Calculated properties

r2SCAN+rVV10 run on CaZnAs2 (calcium zinc arsenide) in No. 44 finished: volume = 21 Å³/atom
r2SCAN run on Ta4CoSi (tantalum cobalt silicide) in No. 97 finished: volume = 16 Å³/atom